DFT results

crystal	system	theory	remark	energy relative to the bulk monoclinic (P21/c) phase and free H2O at 0 K [meV per cation]	energy of the crystal that it was cut from relative to the bulk monoclinic (P21/c) phase [meV per cation]
slab model of the antipolar orthorhombic Pbca Hf0.5Zr0.5O2 (201) surface (free-standing, 8 cation layers)	3 H2O adsorbed on each side of the slab per 75 Å² cell, Hf and Zr on alternating planes, indexed to a 10.0 × 5.2 × 5.1 Å bulk cell	PBEsol on r2SCAN+rVV10 geometries	not checked against measurements	172.3	40.9